We ran r²SCAN+rVV10 on rhombohedral PbPTe₃ [R3̄] and found that its formation energy is -0.12 eV per atom.